Calculated properties

## TiNb3Ga2C2 (No. 156)
DFT-r2SCAN results
room-temperature resistivity: 32.0 micro-ohm cm

## PrPt3B (No. 99)
DFT-r2SCAN results
room-temperature resistivity: 8.2 micro-ohm cm

## YNiIn (No. 189)
DFT-r2SCAN results
room-temperature resistivity: 47.0 micro-ohm cm

## WAl12 (Im-3)
PBEsol + spin-orbit coupling results
room-temperature resistivity: 26.0 micro-ohm cm

## Sc4HfN4 (No. 166)
PBEsol + spin-orbit coupling results
room-temperature resistivity: 24.0 micro-ohm cm

## ErZnGa (No. 186)
DFT-r2SCAN results
room-temperature resistivity: 17.0 micro-ohm cm

## MnCo8 (No. 139)
DFT-PBEsol results
room-temperature resistivity: 8.1 micro-ohm cm

## C15 TaV2 (No. 227)
PBEsol + spin-orbit coupling results
room-temperature resistivity: 73.0 micro-ohm cm